| Formula | Symmetry | Functional | Electronic permittivity | Refractive index | Birefringence | Reflectance below the gap | Electronic polarisability [Å³ per formula unit] |
|---|---|---|---|---|---|---|---|
| cubic Ru2Cd2O7 | Fd-3m | HSE06 hybrid DFT | 9.86 | 3.14 | 0.000 | 0.267 | 23.2 |
| rhombohedral Pt2KS3 | R-3m | HSE06 hybrid DFT | 6.79 | 2.61 | 1.028 | 0.198 | 21.9 |
| VOBr | Pmmn | HSE06 hybrid DFT | 4.32 | 2.08 | 0.246 | 0.123 | 6.78 |
| rhombohedral MgCaSe2 | R-3m | HSE06 hybrid DFT | 5.43 | 2.33 | 0.007 | 0.160 | 13.2 |